ScPd5As (space group P4/mmm) was studied in r2SCAN+rVV10, where its average volume per atom equals 15.8 Å³ per atom.